Simulation summary

At the B2GP-PLYP-D3(BJ)//ωB97X-D3(BJ) level, gas-phase negative ion formation via e⁻ + CHF2O → CHF2 + O⁻ (parent molecule: difluoromethoxy radical) (remark: not checked against measurements) shows a thermochemical threshold E_th(0 K) of 2.74 eV.
According to r2SCAN-D4//ωB97X-D3(BJ), the gas-phase dissociative ionization e⁻ + GeCl3(Me-amd) → GeCl2(Me-amd)⁺ + Cl + 2 e⁻ (Me-amd: N,N'-dimethylacetamidinato) (remark: not checked against measurements) has a thermochemical threshold E_th(0 K) of 9.63 eV.
According to r2SCAN-D4//ωB97X-D3(BJ), dissociative ionization of gaseous CoBr(CO)3 by electron impact to give CoBr(CO)2 + CO⁺ + 2 e⁻ (remark: not checked against measurements; a ground state's spin is unsure) has a thermochemical threshold E_th(0 K) of 15.08 eV.
According to B2GP-PLYP-D3(BJ)//ωB97X-D3(BJ), dissociative ionization of gaseous Ta(NH2)2 by electron impact to give Ta(NH2) + NH2⁺ + 2 e⁻ (remark: not checked against measurements; spin-contaminated) has a thermochemical threshold E_th(0 K) of 15.54 eV.
At the CCSD(T)//ωB97X-D3(BJ) level, the reaction P(SiH3)(g) + e⁻ → P⁺(g) + SiH3(g) + 2e⁻ (remark: not checked against measurements) shows a thermochemical threshold E_th(0 K) of 13.02 eV.
At the PBE0-D3(BJ)//ωB97X-D3(BJ) level, the gas-phase ion-pair formation e⁻ + Zn(NEt2) → Zn⁺ + NEt2⁻ + e⁻ (remark: not checked against measurements) shows a thermochemical threshold E_th(0 K) of 9.14 eV.
At the r2SCAN-D4//ωB97X-D3(BJ) level, Ni(O2CH)(g) + e⁻ → Ni(g) + O2CH⁻(g) (remark: not checked against measurements; an electronic state is unsure) shows a thermochemical threshold E_th(0 K) of 0.62 eV.
According to PBE0-D3(BJ)//ωB97X-D3(BJ), the gas-phase ion-pair formation e⁻ + GaCl2(NMe3) → GaCl2⁻ + NMe3⁺ + e⁻ (remark: not checked against measurements) has a thermochemical threshold E_th(0 K) of 5.77 eV.
At the B2GP-PLYP-D3(BJ)//ωB97X-D3(BJ) level, the gas-phase dissociative electron attachment e⁻ + SbEtCl2 → SbEtCl⁻ + Cl (remark: not checked against measurements) shows a thermochemical threshold E_th(0 K) of 2.05 eV.
At the ωB97M-V//ωB97X-D3(BJ) level, the gas-phase dissociative ionization e⁻ + C2F4 → C2F3⁺ + F + 2 e⁻ (parent molecule: tetrafluoroethylene) (remark: a ground state's spin is unsure) shows a thermochemical threshold E_th(0 K) of 15.37 eV.
At the PBE0-D3(BJ)//ωB97X-D3(BJ) level, the process GeH2I2(g) + e⁻ → GeHI2(g) + H⁺(g) + 2e⁻ (remark: not checked against measurements) shows a thermochemical threshold E_th(0 K) of 16.71 eV.
According to CCSD(T)//ωB97X-D3(BJ), the gas-phase ion-pair formation e⁻ + GeMe(OH) → Ge(OH)⁺ + CH3⁻ + e⁻ (remark: not checked against measurements) has a thermochemical threshold E_th(0 K) of 9.61 eV.
At the PBE0-D3(BJ)//ωB97X-D3(BJ) level, the reaction Co(NH2)(g) + e⁻ → Co⁺(g) + NH2(g) + 2e⁻ (remark: not checked against measurements) shows a thermochemical threshold E_th(0 K) of 10.33 eV.
At the CCSD(T)//ωB97X-D3(BJ) level, the gas-phase dissociative ionization e⁻ + OsOF2 → OsF2⁺ + O + 2 e⁻ (remark: not checked against measurements; some of this molecule's thresholds have a large triples correction) shows a thermochemical threshold E_th(0 K) of 15.43 eV.
According to PBE0-D3(BJ)//ωB97X-D3(BJ), the gas-phase dissociative ionization e⁻ + Mo(O)Et → MoO⁺ + C2H5 + 2 e⁻ (remark: not checked against measurements; a ground state's spin is unsure) has a thermochemical threshold E_th(0 K) of 10.27 eV.
At the r2SCAN-D4//ωB97X-D3(BJ) level, the gas-phase dissociative ionization e⁻ + Ir(NMe2) → Ir + NMe2⁺ + 2 e⁻ (remark: not checked against measurements; a ground state's spin is unsure; the ion is taken intact, though it has a lower isomer) shows a thermochemical threshold E_th(0 K) of 11.55 eV.
At the ωB97M-V//ωB97X-D3(BJ) level, the gas-phase dissociative electron attachment e⁻ + InMeEt → InMe⁻ + C2H5 (remark: not checked against measurements) shows a thermochemical threshold E_th(0 K) of 0.79 eV.
At the r2SCAN-D4//ωB97X-D3(BJ) level, the gas-phase dissociative ionization e⁻ + tmeda → CH3NCH2CH2N(CH3)2 + CH3⁺ + 2 e⁻ (parent molecule: tetramethylethylenediamine) shows a thermochemical threshold E_th(0 K) of 13.00 eV.
According to r2SCAN-D4//ωB97X-D3(BJ), dissociative electron attachment to gas-phase WClBr2 yielding WClBr⁻ + Br (remark: not checked against measurements; a ground state's spin is unsure) has a thermochemical threshold E_th(0 K) of 2.01 eV.
At the CCSD(T)//ωB97X-D3(BJ) level, the gas-phase dissociative ionization e⁻ + C3H8 → C2H5⁺ + CH3 + 2 e⁻ (parent molecule: propane) shows a thermochemical threshold E_th(0 K) of 11.83 eV.
At the r2SCAN-D4//ωB97X-D3(BJ) level, the gas-phase dissociative ionization e⁻ + AlMe2(Me-amd) → AlMe2 + Me-amd⁺ (rearranged) + 2 e⁻ (Me-amd: N,N'-dimethylacetamidinato) (remark: not checked against measurements) shows a thermochemical threshold E_th(0 K) of 13.14 eV.
At the PBE0-D3(BJ)//ωB97X-D3(BJ) level, the gas-phase dissociative electron attachment e⁻ + BMe(NMe2) → BMe + NMe2⁻ (remark: not checked against measurements) shows a thermochemical threshold E_th(0 K) of 3.93 eV.
At the B2GP-PLYP-D3(BJ)//ωB97X-D3(BJ) level, dissociative electron attachment to gas-phase RhCl(PF3)2 yielding Rh(PF3)2⁻ + Cl (remark: not checked against measurements) shows a thermochemical threshold E_th(0 K) of 0.85 eV.
At the B2GP-PLYP-D3(BJ)//ωB97X-D3(BJ) level, the gas-phase dissociative electron attachment e⁻ + COI2 → CI2 + O⁻ (remark: not checked against measurements) shows a thermochemical threshold E_th(0 K) of 5.97 eV.